Computed values

At the HSE06 level, In substituting for Sn in Ga2SnBi2 (I4/mmm) (1 in 5) shows a density of states within about 0.4 eV of the Fermi level of 0.483 states/eV per atom.